First-principles data

crystal  symmetry  theory  remark  net moment [μB/atom]
Li2FeCoO4  P2/m  PBEsol  doubtful  0.58